Computed values

| compound | symmetry | functional | calculated band gap E_g [eV] |
|---|---|---|---|
| Li9B6As | P63/mcm | HSE06 | 0.00 |
| monoclinic PdPt₁₇S₃₆ | P2/m, #10 | HSE06+D3 | 0.43 |
| triclinic LiMg₃InTeSe₄ | P1, #1 | evGW0 | 3.87 |
| monoclinic CaSc₂ThHfN₅ | Cm, #8 | r²SCAN | 0.00 |
| monoclinic TlTiS₄ | P2₁/c, #14 | DD-RSH-CAM with spin-orbit coupling | 1.87 |
| rhombohedral Zr₂NiCuInSn | R3m, #160 | LDA | 0.28 |
| TlBO3 | Pnma | DD-r2SCANH with spin-orbit coupling | 3.14 |
| monoclinic Rb₃LaO₃ | C2/m, #12 | HSE06 | 2.97 |